We ran r2SCAN meta-GGA on the (-113) surface of Ca4GeN4 in P-1 (ending in CaN over Ca3GeN3) and found that its surface formation energy is 0.99 J/m^2. We ran r2SCAN meta-GGA on Sr₂P₄O₁₂·6H₂O(010) in P-1 (2 H termination above H and O) and found that its surface formation energy is 0.28 J/m^2. We ran r2SCAN+rVV10 on K₃BAs₂(11-1) in C2/c (K termination above As) and found that its surface formation energy is 0.30 J/m^2. When La₃Ag₂In₄(001) in C2/m (In termination above La) is calculated with r2SCAN meta-GGA, the surface formation energy is 0.78 J/m^2. We ran r2SCAN meta-GGA on the (110) surface of V8Mn in I4/mmm (ending in 3 V over V2Mn) and found that its surface formation energy is 2.67 J/m^2. When the (11-20) surface of 4H-SiC in P63mc (ending in SiC over SiC) is calculated with r2SCAN meta-GGA, the surface formation energy is 3.03 J/m^2. In the lab, SiC (phase not stated) shows a mean surface energy of 2.8 J/m² (ceramic). We ran r2SCAN meta-GGA on Os(10-11) in P6₃/mmc (Os termination above Os) and found that its surface formation energy is 3.74 J/m^2. We ran r2SCAN meta-GGA on NaNdO₂(001) in I4₁/amd (O termination above NaNd) and found that its surface formation energy is 0.70 J/m^2. We ran r2SCAN meta-GGA on MgIn₈(301) in I4/mmm (MgIn₈ termination above MgIn₈) and found that its surface formation energy is 0.37 J/m^2. When CrRh₂Se₄(100) in C2/m (a half-occupied layer of Cr termination above 2 Se) is calculated with r2SCAN meta-GGA, the surface formation energy is 0.65 J/m^2. We ran r2SCAN meta-GGA on a (11-1) slab of baddeleyite (ZrO₂) (O termination above O and O) and found that its surface formation energy is 1.16 J/m^2. Measurements on ZrO2 (monoclinic, P21/c) find a mean surface energy of 1.9 J/m² (surface enthalpy, derived from calorimetric data). When Nd(ClO₄)₃(10-10) in P6₃/m (a half-occupied layer of O termination above a half-occupied layer of O and Cl) is calculated with r2SCAN meta-GGA, the surface formation energy is 0.16 J/m^2. We ran r2SCAN meta-GGA on RuB₂(110) in Pmmn (B termination above Ru) and found that its surface formation energy is 2.19 J/m^2. When the (110) surface of Ag2ZnSiO4 in I-4 (ending in half a plane of AgZn over O) is calculated with r2SCAN meta-GGA, the surface formation energy is 0.96 J/m^2. When Y₄Ge₃(100) in I-43d (a half-occupied layer of Ge termination above 2 Y) is calculated with r2SCAN meta-GGA, the surface formation energy is 1.38 J/m^2. We ran r2SCAN meta-GGA on A15 V₃Sb(100) (a half-occupied layer of V termination above V₂Sb) and found that its surface formation energy is 2.23 J/m^2.